Simulation summary

sublimation 1/2 Al2(C8H15N2)2(Et)4(s) → AlC12H25N2(g) (C8H15N2 has SMILES CCC(C)N=C1CCC[N-]1), molecular crystal, space group P21/c, 2 formula units per primitive cell by rev-vdW-DF2 (remark: this method missed its lab check on differences between like compounds; probably too high, as the crystal has no thermal expansion or disorder) => molar sublimation entropy Δ_subS_m(298 K, 1 bar) 268 J/(mol K)
solid Ti(C15H39N4Si3)(NHtBu) (C15H39N4Si3 has SMILES C[Si](C)(C)[N-]CCN(CC[N-][Si](C)(C)C)CC[N-][Si](C)(C)C), molecular crystal, space group Cc, 2 formula units per primitive cell, hypothetical packing copied from the Zr analogue, an ordered model of a disordered crystal by rev-vdW-DF2 (remark: this method missed its lab check on differences between like compounds; probably too high, as the crystal has no thermal expansion or disorder) => molar sublimation entropy Δ_subS_m(298 K, 1 bar) 237 J/(mol K)
solid Cr(C10H10)(CO)3 (C10H10 has SMILES CC1=Cc2ccccc2C1), molecular crystal, space group P212121, 4 formula units per primitive cell by rev-vdW-DF2 (remark: this method missed its lab check on differences between like compounds; probably too high, as the crystal has no thermal expansion or disorder) => molar sublimation entropy Δ_subS_m(298 K, 1 bar) 225 J/(mol K)
solid Mn(C14H23)2 (C14H23 has SMILES CC(C)c1cc(C(C)C)c(C(C)C)[cH-]1), molecular crystal, space group P-1, 1 formula unit per primitive cell by rev-vdW-DF2 (remark: this method missed its lab check on differences between like compounds; probably too high, as the crystal has no thermal expansion or disorder) => molar sublimation entropy Δ_subS_m(298 K, 1 bar) 253 J/(mol K)